Q: What does DFT-HSE06 give for Bi3In3Te2Se4 (P1) (remark: doubtful: the k-mesh, or the interpolation on it, may be too coarse)?
A: The energy of mixing from InBiTe2 and InBiSe2 in the R3m structure is 7.454 meV/atom.